DFT results

In3Al3AsSb5 in Pm, neutral In_Sb (site 2 of 5), 24-atom supercell, referenced to the pure elements
functional: PET-OMAD-S (machine-learned potential)
formation energy: 1.40 eV

TaN in P-62m, (10-10) surface, 15.1 Å film
functional: DFT (PBE)
work function: 3.86 eV
experiment: TaN (phase not stated): work function 4.3 eV (film, approximate, gate metal)

Mn3Sn intermetallic in P63/mmc, (0001) surface, 8.5 Å thick layer
functional: r2SCAN meta-GGA
magnetic moment: 2.39 μB/atom

SnSi2Ge3 in I-4m2
functional: HSE06@PBE
calculated widest gap near the Fermi level: 0.718 eV
calculated gap between filled and empty levels: 0.718 eV

1T-HfSe2 in P-3m1, sheet, 4 layers
functional: PBE+D3(BJ)
mean distance to the nearest neighbour: 2.668 Å
height between the outermost atoms: 21.42 Å
mean spacing of the layers: 6.083 Å

ordered Si0.125Ge0.875 in Cm, neutral V_Si, 32-atom host supercell
functional: DFT (PBE)
mean outward shift of the defect site's first shell of neighbours: -0.099 Å
largest shift of a host atom: 0.413 Å

ZnSiSb2 in R3m
functional: DFT (PBEsol)
density of states within about 0.2 eV of the Fermi level: 0.218 states/eV per atom
mean Fermi velocity: 4.548 10⁵ m/s

PbSi2C3(100) surface in Imm2, 9.8 Å thick layer
functional: PW91
ionization potential: 4.92 eV